formula & symmetry & functional & optical absorption edge at 1 μm⁻¹ (direct transitions only) [eV] & theoretical absorption edge offset above E_g [eV] & optical absorption edge at 10 μm⁻¹ (direct transitions only) [eV] & direct optical absorption coefficient α at λ = 589 nm [per μm] & ideal solar conversion efficiency of a 0.5 micron thick PV cell without phonon-assisted absorption [%] \\
\hline
CsSr2Cl5 & Immm & r²SCAN+rVV10 shifted to the HSE06 gap & 6.59 & 0.39 & 7.54 & 0.00 & 0.0 \\